First-principles data

[PBEsol ΔSCF on r2SCAN+rVV10 geometries] Ru(0001) with a quarter monolayer of atomic oxygen adsorbed at hcp hollows in a (2×2) arrangement, surface Ru atom (bonded to H and 9 Ru; 1.2 Å below the adsorbate-free surface's top heavy atom) beside intact adsorbed AlH3(NMe3), coverage 0.99 per nm² (remark: its lab check passed, but had no case like this; at best metastable, as a reacted form is lower): binding energy Eb of the ruthenium 3d5/2 level with respect to the Fermi energy after calibration to one experimental line = 279.67 eV, Ru 3d5/2 relative binding energy (substrate line set to zero) = -0.32 eV